Calculated properties

LiSbZr2O6 (space group P4/mmm) by mBJ (remark: doubtful) → hole effective mass (harmonic mean over directions) 1.928 m0